Calculated properties

At the GGA-PBEsol level, a sheet of VNbSe4 shows a net magnetic moment of 0.2 μB per atom.